Computed values

TiNb4Ru5 (P4/mmm) (+5.4% shear strain between [001] and [100]) was studied in rSCAN, where its average DOS within approximately ±0.2 eV of the Fermi level equals 0.920 states/eV per atom. Within rev-vdW-DF2, Se₄SnW (P-6m2, hexagonal) (+2.4% isotropic strain within the (0001) plane) is found to have an average DOS within approximately ±0.2 eV of the Fermi level of 0.279 states/eV per atom and a mean in-plane stress (negative in compression) of 2.848 GPa. Ba2BiNbO6 (P4/mmm) (on the lattice of Pb2BiNbO6) was studied in WC, where its average DOS within approximately ±0.2 eV of the Fermi level equals 0.135 states/eV per atom. Within DFT-LDA, AlFeNP (P3m1, trigonal) (remark: not the ground state) is found to have an average DOS within approximately ±0.2 eV of the Fermi level of 0.807 states/eV per atom, a mean magnitude of the group velocity on the Fermi surface of 2.572 10⁵ m/s, a DOS spin polarization near E_F of -28.26 % and a maximum spin magnetic moment on a single atom of 2.853 Bohr magnetons. Within LDA+SOC, hcp Cu is found to have an average DOS within approximately ±0.2 eV of the Fermi level of 0.327 states/eV per atom and a mean magnitude of the group velocity on the Fermi surface of 9.580 10⁵ m/s. IrAs (P63/mmc) was studied in DFT-LDA, where its average DOS within approximately ±0.2 eV of the Fermi level equals 0.550 states/eV per atom and its mean magnitude of the group velocity on the Fermi surface equals 6.799 10⁵ m/s. Within vdW-DF2, B₃Ru₂ (P6₃/mmc, hexagonal) (+2% isotropic strain within the (10-10) plane) is found to have an average DOS within approximately ±0.2 eV of the Fermi level of 0.266 states/eV per atom, an E(ε) − E(0) of 12.34 meV per atom and a mean in-plane stress (negative in compression) of 9.586 GPa. rock salt NTi was studied in r2SCAN meta-GGA, where its average DOS within approximately ±0.2 eV of the Fermi level equals 0.406 states/eV per atom, its mean magnitude of the group velocity on the Fermi surface equals 7.311 10⁵ m/s, its G_Hill equals 199.1 GPa, its Young's modulus (Voigt–Reuss–Hill average) equals 488.0 GPa, its stiffness matrix element C11 equals 613.9 GPa and its stiffness matrix element C12 equals 137.5 GPa. In the lab, it shows a shear modulus of 173 GPa (Brillouin scattering), a Young's modulus of 440 GPa, a C11 of 625 GPa (cubic) and a C12 of 165 GPa (cubic). Within DFT (PBEsol), K5NBr2 (P4/mmm) (remark: doubtful) is found to have an average DOS within approximately ±0.2 eV of the Fermi level of 0.191 states/eV per atom. B1 CSi was studied in DFT (PBE), where its average DOS within approximately ±0.2 eV of the Fermi level equals 0.148 states/eV per atom, its energy difference ΔE with respect to the R3m phase equals 738.9 meV per atom and its mean magnitude of the group velocity on the Fermi surface equals 5.056 10⁵ m/s. Rh₃Si₂ (P-3m1, trigonal) (-3% isotropic strain within the (10-10) plane) was studied in DFT (PBEsol), where its average DOS within approximately ±0.2 eV of the Fermi level equals 0.226 states/eV per atom, its E(ε) − E(0) equals 27.06 meV per atom and its mean in-plane stress (negative in compression) equals -10.66 GPa. Within rSCAN, CoNbRu₂ (P4/mmm, tetragonal) is found to have an average DOS within approximately ±0.2 eV of the Fermi level of 1.030 states/eV per atom and a mean magnitude of the group velocity on the Fermi surface of 4.196 10⁵ m/s.